With GGA-PBEsol, we obtain for a nanosheet of InSbSe3 (in the BiSbSe3 lattice) (remark: without LO-TO splitting) a highest Γ-point phonon frequency of 198 cm-1. Calculations on Na3TaNb2O9 in P-3m1 ((0001) plane strained biaxially by +2%) with GGA-PBE yield an out-of-plane strain normal to (0001) of -1.800 %. Calculations on Al2Zr2O7 in C2/m with r²SCAN yield a hole effective mass (harmonic mean over directions) of 1.654 m₀. Calculations on InGaSeTe in P-3m1 with PBE+D3(BJ) yield a formation energy from the elements of -0.35 eV atom⁻¹. With GGA-PBEsol, we obtain for yttrium monotelluride in F-43m a density of states within about 0.2 eV of the Fermi energy of 0.720 states/eV per atom and an average electron speed at the Fermi level of 4.434 10⁵ m/s. Calculations on SnGe in P63/mmc with GGA-PBE yield an energy difference ΔE with respect to the R-3m phase of 86.45 meV/atom. Calculations on RbYOTe in Pmm2 with RPBE yield a calculated lowest direct band-gap energy E_dir of 0.467 eV. With LDA, we obtain for Sn2CGe in P63mc ((0001) biaxial strain, ε_∥ = +2%, ε_⊥ = 0) a density of states within about 0.2 eV of the Fermi energy of 0.127 states/eV per atom, an elastic strain energy of 9.017 meV/atom and an average of the two in-plane principal stresses (tension taken as positive) of 3.360 GPa.